First-principles data

Formula  System  Functional  Remark  Result
amorphous Si3N4 with surface densities of 4.3 NH2 and 4.3 NH per nm²  bis(ethylcyclopentadienyl)ruthenium adsorbed on a full inhibitor layer of hexafluoroacetylacetone (enol) (bound by Hhfac + NH2* → C5HO2F6* + NH3; 1.7 per nm²), less one molecule per cell,, 1.16 nm² cell  transition-state theory on HSE06-D3(BJ)//r²SCAN+rVV10  not checked against measurements; one patch of a glass that a learned potential made; the slab has a lower form; with estimated vibrations  Arrhenius activation energy of molecular desorption (250 °C) 1.16 eV; log10 of the rate constant of molecular desorption in s⁻¹ (150 °C) 4.4; log10 of the rate constant of molecular desorption in s⁻¹ (250 °C) 7.1; log10 of the rate constant of molecular desorption in s⁻¹ (350 °C) 8.9
amorphous InZnO_x (In/Zn = 2/1)  O atom (bonded to 2 In and 1 Zn; 3.84 Å from the defect) at an O vacancy (charge 0; the missing O was bonded to 3 In; nearest metals In at 1.4 Å, In at 2.1 Å, In at 2.4 Å, In at 3.3 Å and In at 3.3 Å)  r2SCAN  such values missed their lab check; a learned potential made the glass  quadrupole coupling C_Q of ¹⁷O 4.72 MHz; field-gradient asymmetry η 0.34